Compound  Space group  Theory  Remark  E_f [eV per atom]
Zr3TaN  Pm-3m  r2SCAN meta-GGA  -  -0.74
GaGe2Sb  I-42d  HSE06 hybrid DFT  -  -0.01
ordered In1.5Al0.5NP  Amm2  r2SCAN meta-GGA  -  -0.23
Fr2KSbH2F4  I4/mmm  r2SCAN meta-GGA  -  -1.82
Ir2Te  P6_3/mmc  MACE-MPA-0 (machine-learned potential)  doubtful: it relaxed to a cell whose proportions differ from the given one's by over 8%  0.33
BeZn3SeTe2S  Pmm2  DFT (PBEsol)  -  -0.53
K2GaF5  P4/mmm  DFT (PBEsol)  -  -2.80
TiWP  Pmmn  DFT (PBEsol)  -  -0.68